BN (space group F-43m), vacancy of B next to a vacancy of N, charge -2, atom: B with 3 N at 1.55 Å, 1.5 Å from the defect by DFT-r2SCAN (remark: the vacancy's electrons may be shared out unevenly) -> ground-state Bader charge of B 1.75 e, change in B Bader charge relative to the perfect crystal -0.44 e